| Formula | Space group | Method | Result | measured |
|---|---|---|---|---|
| As2 B1 In1 | P3m1, #156 | r²SCAN | density 5.537 g/cm³; mean distance to the nearest neighbour 2.276 Å; lattice constant a 3.815 Å; lattice constant c 13.11 Å; mean distance from the As site to its first shell of neighbours 2.340 Å | - |
| Cu2 Ge1 Hg1 Te4 | C2, #5 | r²SCAN | density 6.570 g/cm³; mean distance to the nearest neighbour 2.606 Å | Cu2 Ge1 Hg1 Te4 (stannite, I-42m): density 6.783 g/cm³ (300 K, X-ray) |